BiLi2LuTe4 (P2/m), (10-2) facet | r2SCAN+rVV10 | surface energy γ 0.46 J/m2